Simulation summary

When ThO2 (Fm-3m) is measured, the electronic permittivity is 4.3 (square of refractive index above lattice frequencies). When ThO2 (thorianite, fluorite type, Fm-3m) is measured, the refractive index is 2.2 (at 589 nm, natural mineral, index varies). With DFT-r2SCAN, we obtain for ThO2 (Pnma) a lowest q = 0 optical phonon frequency ν$_{opt}$ (minus sign if imaginary) of 60.44 cm^-1, a mean electronic dielectric constant ε$_{∞}$ of 5.000 and a polarization-averaged long-wavelength refractive index of 2.236.

With DFT-PBE, we obtain for PbSnO3 (R32) a lowest q = 0 optical phonon frequency ν$_{opt}$ (minus sign if imaginary) of 48.51 cm^-1, a mean electronic dielectric constant ε$_{∞}$ of 6.345 and a polarization-averaged long-wavelength refractive index of 2.519.